At the MS1 level, a substitutional Cr impurity at the Zn site in wurtzite SZn (P63mc, #186) (x_Cr = 5.56%) shows a total magnetic moment per cell of 4.001 μB and a largest atomic spin magnetic moment of 3.606 μB.